Calculated properties

Task: estimate the PBEsol result for the neutral V_B defect in Ti₃B₂ (space group P4/mbm, tetragonal) (30-site supercell).
Answer: density of states within about 0.4 eV of the Fermi energy 1.011 states/eV per atom

Q: What does vdW-DF3-opt1 give for HfNbS₂Te₂ (space group Cm, monoclinic) (remark: doubtful: the average over energy may be far from the value at the Fermi level itself, and can even change the other way)?
A: The density of states within about 0.4 eV of the Fermi energy is 0.483 states/eV per atom.

Q: What does HSE12s give for Mo₃Ru (space group Pm-3n, cubic)?
A: The density of states within about 0.4 eV of the Fermi energy is 0.843 states/eV per atom.

Q: What does HSE06 give for the Ge_Cu defect in Pt₂CuAl (space group P4/mmm, tetragonal) (1/8 substitution)?
A: The density of states within about 0.4 eV of the Fermi energy is 0.177 states/eV per atom.

Q: What does r2SCAN give for the neutral V_F defect (2-fold site) in Rb₂NaNbOF₅ (space group I4mm, tetragonal) (30-site supercell) (remark: doubtful: the average over energy may be far from the value at the Fermi level itself, and can even change the other way)?
A: The density of states within about 0.4 eV of the Fermi energy is 0.302 states/eV per atom.

Q: What does r2SCAN give for the neutral Ag_In defect (site 1 of 2) in Ag₁₂In₃Sn (space group Fmmm, orthorhombic) (32-site supercell)?
A: The density of states within about 0.4 eV of the Fermi energy is 0.300 states/eV per atom.

Q: What does optB88-vdW give for the neutral Pd_Zr defect (5-fold site) in HfZr₂Pd₄As₄ (space group P1, triclinic) (33-site supercell)?
A: The density of states within about 0.4 eV of the Fermi energy is 0.382 states/eV per atom.

Q: What does HSE06 give for the Sn_Mg defect in ordered MgIn₄.₅Ga₀.₅ (space group P4/mmm, tetragonal) (1/4 substitution)?
A: The density of states within about 0.4 eV of the Fermi energy is 0.386 states/eV per atom.

Q: What does r2SCAN give for VFe₂Pt₆ (space group Fmmm, orthorhombic) (remark: doubtful)?
A: The density of states within about 0.4 eV of the Fermi energy is 0.573 states/eV per atom, the spin polarisation near the Fermi level is -42.05 % and the largest local magnetic moment (spin contribution) is 3.332 Bohr magnetons.

Task: estimate the HSEsol result for Sr₂AgGe₂ (space group C2/m, monoclinic).
Answer: density of states within about 0.4 eV of the Fermi energy 0.310 states/eV per atom

Task: estimate the PBEsol result for Cr3Si4 (space group I4/mmm).
Answer: density of states within about 0.4 eV of the Fermi energy 0.387 states/eV per atom

Q: What does PBEsol give for the neutral Hᵢ defect in Ca₂Ni₄AlSi₃ (space group P-4m2, tetragonal) (30-site supercell)?
A: The density of states within about 0.4 eV of the Fermi energy is 0.577 states/eV per atom.

Task: estimate the r²SCAN+SOC result for the neutral Hᵢ defect in ordered Sr₀.₂₅Ca₀.₇₅Au (space group P4/mmm, tetragonal) (32-site supercell).
Answer: density of states within about 0.4 eV of the Fermi energy 0.524 states/eV per atom

Task: estimate the r2SCAN result for Cd substituting for Ca in Ca2MgPd3Sb4 (space group P-4m2) (1 in 8).
Answer: density of states within about 0.4 eV of the Fermi energy 0.348 states/eV per atom

Q: What does r²SCAN+rVV10 give for the Sc_Ta defect (next to 5 Se and 1 Te) in ordered TaWSe₃.₅Te₀.₅ (space group Pm, monoclinic) (1/4 substitution)?
A: The density of states within about 0.4 eV of the Fermi energy is 0.417 states/eV per atom.

Task: estimate the r²SCAN+SOC result for a neutral Ti vacancy in Ti2WGe2 (space group P4/mbm) (30-atom cell).
Answer: density of states within about 0.4 eV of the Fermi energy 0.447 states/eV per atom